At the HSE06@PBE level, ordered PbS0.8Se0.2 (100) [C2/m] (12.3 Å thin film) (remark: doubtful: the step to a band edge, which was taken from another method's bands, may not hold here) shows an E_vac − E_VBM of 5.23 eV.
According to DFT (PBEsol), ordered Mg0.5Zn0.5O (11-20) [R-3m] (6.1 Å thin film) has an E_vac − E_VBM of 4.80 eV.